Simulation summary

Q: What does LAK on r2SCAN geometries give for an In atom (neighbours O at 2.08, 2.13, 2.14, 2.25, 2.27 and 2.36 Å; nearest metal Ga at 2.79 Å; 4.49 Å from the defect) at an O vacancy (charge +1; the missing O was bonded to 2 In and 2 Zn; nearest metals In at 1.9 Å, In at 2.2 Å, Zn at 2.4 Å, Zn at 3.1 Å and Zn at 3.6 Å) in low-density amorphous InGaZnO<sub>4</sub> (5.53 g/cm³) (remark: a learned potential made the glass; this form is never the stable one in HSE06)?
A: The net s spin on the atom (in its PAW sphere) is 0.003 electrons, the net p spin on the atom (in its PAW sphere) is 0.000 electrons and the net d spin on the atom (in its PAW sphere) is 0.001 electrons.